Computed values

[PBEsol] kagome iron monostannide: current weighted mean free path at 300 K = 5.3 nm, currents spin polarisation towards the majority = 24 %
[r2SCAN] SnSbBS₄ [P2₁]: powder d = 4.20 pm/V, largest d with pump and harmonic polarised alike = 7.54 pm/V, Miller ratio = 0.018 pm/V